[LAK on r2SCAN geometries] GaAs (F-43m) with Sn on 1.56% of the As sites (3.4×10²⁰ cm⁻³), periodic array of neutral dopants, at the undoped r2SCAN lattice, no spin-orbit coupling (remark: not checked against measurements; its carriers are neither clearly free nor bound): energy of the L valley above the CBM (undoped) = 0.271 eV, L-valley energy relative to the conduction band edge (doped minus undoped) = -0.006 eV
[DFT (r2SCAN)] GaSb (F-43m) with Te on 1.56% of the Sb sites (2.7×10²⁰ cm⁻³), periodic array of neutral dopants, at the undoped r2SCAN+rVV10 lattice, no spin-orbit coupling (remark: not checked against measurements): energy of the L valley above the CBM (undoped) = 0.194 eV, L-valley energy relative to the conduction band edge (doped minus undoped) = 0.025 eV, E_Δ − E_CBM (undoped, valley at k = 0.81 k_X) = 0.558 eV, change from undoped to doped in the band-edge-referenced energy of the conduction valley 0.81 of the way from the zone centre to X = 0.023 eV
[LAK on r2SCAN geometries] bulk AlSb (F-43m) in which 3.12% of the aluminum sites are occupied by silicon (impurity density 5.4×10²⁰ cm⁻³), regular array of uncharged dopant atoms, r2SCAN+rVV10-optimized cell of the undoped host, spin-orbit effects omitted (remark: not checked against measurements; its carriers are neither clearly free nor bound): energy of the L valley above the CBM (undoped) = 0.216 eV, Γ-valley energy relative to the conduction band minimum in the undoped host = 0.706 eV
[TASK on r2SCAN geometries] AlSb (F-43m) with Ge on 6.25% of the Al sites (1.1×10²¹ cm⁻³), periodic array of neutral dopants, at the undoped r2SCAN+rVV10 lattice, no spin-orbit coupling (remark: not checked against measurements): energy of the L valley above the CBM (undoped) = 0.373 eV, Γ-valley energy relative to the conduction band minimum in the undoped host = 0.956 eV